{"formula": "SiO2/4H-SiC(1-100) interface with one nearby Si atom replaced by C", "case": "4H-SiC, 1.3 Å in from interface 2, bonding 3 C + 1 O", "xc": "HSE06", "remark": "one site in one model", "net spin moment (charge state -2) [μB]": 0.00, "length of the C atom's shortest bond, to C (charge state -2) [Å]": 1.594, "intrinsic atomic orbital (IAO) charge of the C atom (charge state -2) [e]": -0.24}